We ran EV93 on Y2TeSeF2 in C2/m, monoclinic (remark: doubtful) and found that its ε∞ (isotropic average) is 6.214 and its orientationally averaged refractive index in the long-wavelength limit is 2.493.